Calculated properties

Compound  Space group  Functional  Bulk modulus [GPa]
BaTeWO6  P3  r2SCAN meta-GGA  48
monoclinic In3GaP3Sb  No. 8  DFT (PBEsol)  61
tetragonal W2TiC3  No. 139  DFT (PBEsol)  343
tetragonal NaIn2SbTe2  No. 119  DFT (PBEsol)  28
orthorhombic ZrTiN2  No. 59  DFT (PBEsol)  275
rhombohedral Ag4SrP2  No. 166  HISS  71
tetragonal RhCu2Al  No. 123  MACE-MPA-0 (machine-learned potential)  172
rhombohedral LaCuSeTe  No. 166  SevenNet-l3i5 (machine-learned potential)  50
monoclinic Sn3Ge2Pb7  No. 8  DFT (PBEsol)  36
trigonal Al4AsSb3  No. 156  DFT-LDA  59
cubic MgIrCuAl  No. 216  HSE06 hybrid DFT  145
cubic Cs2LiAlCl6  No. 225  PET-OMAD-S (machine-learned potential)  24
In5GaAs2P2Sb2  C2  MACE-MPA-0+D3(BJ) (machine-learned potential)  58
HfNb2MoC4  P2/m  DFT (PBEsol)  311
tetragonal BaRu2C2  No. 139  PET-OMat-S (machine-learned potential)  106
trigonal Hf2ZrS4Se2  No. 156  MACE-MPA-0+D3(BJ) (machine-learned potential)  40
tetragonal BaCd2PtSi  No. 107  PET-OMAD-S (machine-learned potential)  66
cubic ScPdP  No. 216  DFT-LDA  141
orthorhombic TaV2W2Mo  No. 38  DFT (PBEsol)  251
trigonal TaMo4VC3  No. 156  DFT (PBEsol)  274
cubic CsRb2P  No. 225  HSE12s  16
monoclinic CuGeSiP3  No. 8  DFT (PBEsol)  97
rhombohedral PbGe2Si7  No. 160  PET-OMat-S (machine-learned potential)  68
orthorhombic MgZnSnO4  No. 74  rigid-ion Morse (force field)  152